## amorphous InGaZnO₄ quenched at 3 K/ps, O atom (neighbours Ga at 1.83 Å (which has 5 O), In at 2.11 Å (5 O), In at 2.20 Å (6 O)), non-defective cell, melt-quench realization 1
HSE06 ΔSCF on r2SCAN geometries results
remark: not checked against measurements; a learned potential made the glass
ΔEB(O 1s) with respect to the pristine-film O average: -0.84 eV